Computed values

[r2SCAN meta-GGA] monoclinic Mg2BiNa3O6 [C2/m, monoclinic], temperature: 300 K: cubic anharmonicity of the forces at classical thermal amplitudes as a percentage of the harmonic term = 16, percentage share of four-phonon interactions in the scattering of heat-conducting phonons = 6, percentage contribution of tunneling to thermal conductivity = 5
[r2SCAN meta-GGA] monoclinic ZrCu2Sr2Se5 [C2/m, monoclinic]: volume = 23 A^3/atom